First-principles data

DFT (r2SCAN) run on Zr2ScSb (space group Cmcm) finished: nearest-neighbour bond length d(Sc–Sb) = 2.91 Å, shortest Zr–Zr distance = 3.02 Å
DFT (r2SCAN) run on Al2Pd4Sc3 (space group P-3m1) finished: nearest-neighbour bond length d(Pd–Al) = 2.68 Å, nearest-neighbour bond length d(Sc–Pd) = 2.70 Å
DFT (r2SCAN) run on Sc7C2Cl10 (space group C2/m) finished: nearest-neighbour bond length d(Sc–C) = 2.17 Å, nearest-neighbour bond length d(Sc–Cl) = 2.50 Å
DFT (r2SCAN) run on Zn3Cr4Zr2C3 (space group C2/c) finished: nearest-neighbour bond length d(Cr–C) = 1.97 Å, nearest-neighbour bond length d(Zr–C) = 2.28 Å, shortest Zn–Zn distance = 2.60 Å
DFT (r2SCAN) run on Ga2ZnAuBa (space group I-4m2) finished: nearest-neighbour bond length d(Au–Ga) = 2.65 Å, nearest-neighbour bond length d(Zn–Ga) = 2.65 Å, nearest-neighbour bond length d(Ba–Au) = 3.50 Å
r²SCAN+rVV10 run on C15H17FN2O5 (space group P2_1) finished: nearest-neighbour bond length d(C–H) = 1.08 Å, nearest-neighbour bond length d(O–N) = 1.22 Å, nearest-neighbour bond length d(C–F) = 1.35 Å, shortest C–C distance = 1.38 Å, nearest-neighbour bond length d(C–O) = 1.42 Å
DFT (r2SCAN) run on ordered YTe0.25S0.75 (space group P6_3/mmc) finished: nearest-neighbour bond length d(Y–S) = 2.73 Å, nearest-neighbour bond length d(Y–Te) = 3.10 Å
r²SCAN+rVV10 run on PaTl6Cl12 (space group R-3) finished: nearest-neighbour bond length d(Pa–Cl) = 2.56 Å, nearest-neighbour bond length d(Tl–Cl) = 2.90 Å
DFT (r2SCAN) run on Cu8MgY3 (space group R3m) finished: shortest Cu–Cu distance = 2.52 Å, nearest-neighbour bond length d(Y–Cu) = 2.91 Å, nearest-neighbour bond length d(Mg–Cu) = 2.92 Å
r²SCAN+U+rVV10 run on KCrSn2Br8 (space group P-1) finished: nearest-neighbour bond length d(Cr–Br) = 2.50 Å, nearest-neighbour bond length d(Sn–Br) = 2.76 Å, nearest-neighbour bond length d(K–Br) = 3.25 Å
r²SCAN+rVV10 run on Cd2BaSbP (space group P3m1) finished: nearest-neighbour bond length d(Cd–P) = 2.74 Å, nearest-neighbour bond length d(Cd–Sb) = 2.83 Å, nearest-neighbour bond length d(Ba–P) = 3.27 Å
r²SCAN+rVV10 run on C10H14N2O6S2 (space group P2_1/c) finished: nearest-neighbour bond length d(H–N) = 1.03 Å, nearest-neighbour bond length d(C–H) = 1.08 Å, shortest C–C distance = 1.37 Å, nearest-neighbour bond length d(O–S) = 1.46 Å
DFT (r2SCAN) run on Ag3Li4KF12 (space group Im-3) finished: nearest-neighbour bond length d(Li–F) = 2.02 Å, nearest-neighbour bond length d(Ag–F) = 2.04 Å, nearest-neighbour bond length d(K–F) = 2.75 Å
DFT (r2SCAN) run on Sn13Co2 (space group P-1) finished: nearest-neighbour bond length d(Co–Sn) = 2.40 Å, shortest Sn–Sn distance = 2.88 Å
DFT (r2SCAN) run on InY2C (space group R-3m) finished: nearest-neighbour bond length d(Y–C) = 2.49 Å, nearest-neighbour bond length d(Y–In) = 3.41 Å
DFT (r2SCAN) run on AlPt3Sc2 (space group R-3m) finished: nearest-neighbour bond length d(Pt–Al) = 2.54 Å, nearest-neighbour bond length d(Sc–Pt) = 2.92 Å
r²SCAN+rVV10 run on NbInOCl4 (space group C2) finished: nearest-neighbour bond length d(Nb–O) = 1.76 Å, nearest-neighbour bond length d(Nb–Cl) = 2.39 Å, nearest-neighbour bond length d(In–Cl) = 3.06 Å
DFT (r2SCAN) run on IrRhYb2O6 (space group C2/m) finished: nearest-neighbour bond length d(Ir–O) = 2.00 Å, nearest-neighbour bond length d(Rh–O) = 2.02 Å, nearest-neighbour bond length d(Yb–O) = 2.22 Å
DFT (r2SCAN) run on Mg3Ag2F8 (space group C2/m) finished: nearest-neighbour bond length d(Mg–F) = 1.96 Å, nearest-neighbour bond length d(Ag–F) = 2.36 Å
DFT (r2SCAN) run on LuMnGe2 (space group Cmmm) finished: shortest Ge–Ge distance = 2.46 Å, nearest-neighbour bond length d(Mn–Ge) = 2.53 Å, nearest-neighbour bond length d(Lu–Ge) = 2.81 Å
DFT (r2SCAN) run on RhCu2F6 (space group Pnnm) finished: nearest-neighbour bond length d(Cu–F) = 1.96 Å, nearest-neighbour bond length d(Rh–F) = 2.00 Å
DFT (r2SCAN) run on Ir7Hf3Si4 (space group C2/m) finished: nearest-neighbour bond length d(Ir–Si) = 2.30 Å, nearest-neighbour bond length d(Hf–Si) = 2.76 Å, nearest-neighbour bond length d(Hf–Ir) = 2.84 Å
DFT (r2SCAN) run on GdLi8O6 (space group R-3) finished: nearest-neighbour bond length d(Li–O) = 1.88 Å, nearest-neighbour bond length d(Gd–O) = 2.26 Å
r²SCAN+rVV10 run on NpScAgSe4 (space group Imma) finished: nearest-neighbour bond length d(Ag–Se) = 2.61 Å, nearest-neighbour bond length d(Sc–Se) = 2.71 Å, nearest-neighbour bond length d(Np–Se) = 2.81 Å